Simulation summary

According to r2SCAN+rVV10, the etch step HF(g) → F (on 3 Zn) + H (on 1 O), with the surface's O-Zn parted (HF splitting its H-F bond, starting over Zn and O) on fluorinated wurtzite ZnO(10-10), with 11.9 F per nm² (1.34 nm² cell) (remark: not checked against measurements; a higher saddle may lie on the way; a lower path may exist; the saddle covers only a later part of the step; the surface is metastable, as it has a lower form) has an energy barrier measured from the path's initial state of 0.03 eV, a transition-state energy minus the sum of the isolated reactant energies of -0.88 eV and an overall barrier height (largest energy of any state relative to any preceding state) of 0.03 eV.
At the DD-r2SCAN level, an In atom occupying a Hf lattice site next to a Nb atom occupying a Hf lattice site (In_{Hf}–Nb_{Hf}) in monoclinic hafnium oxide (in its lowest form at each charge) (remark: the supercell may bias an open shell's anisotropy; not checked against measurements) shows a P_min (q = +1, EF at VBM), lowest principal value of the elastic dipole tensor Pij (P > 0 for expansion) of -5.6 eV, an elastic dipole P_mid (intermediate eigenvalue, positive for outward expansion of the crystal), charge +1, EF = VBM of 1.3 eV and a most positive principal value of the elastic dipole tensor for charge state +1, Fermi level pinned at the VBM (positive for an expansive defect) of 2.5 eV.
According to rev-vdW-DF2, the reaction Co(acac)2* → Co(acac)* + acac* on Si-terminated CoSi2(111) precovered with 5.4 Cl per nm² (1.49 nm² cell, acac: acetylacetonate) (remark: this method missed its lab check on clean surfaces' barriers; a lower path may have been missed; DFT didn't follow the whole path) has an activation energy (Ea) relative to the adsorbed reactant state of 0.34 eV and a transition-state energy relative to the gas-phase reactant of -2.15 eV.
At the r2SCAN+rVV10 level, the etch step (*O)3Si(NH2) + HF(g) → (*O)2SiF(NH2) + *OH (HF breaking the Si-O back bond, with a neighbouring group of the surface as the proton's relay) on α-cristobalite SiO2 (101) slab, NH2 coverage 4.9 nm⁻² (1.63 nm² cell) (remark: the surface is metastable, as it has a lower form) shows a highest occupied level of the slab relative to the vacuum level before reaction of -5.93 eV, a slab LUMO energy vs. vacuum before the reaction step of -0.50 eV and a change in outward dipole moment per cell from the initial surface to the adsorbed products of -0.20 e Å.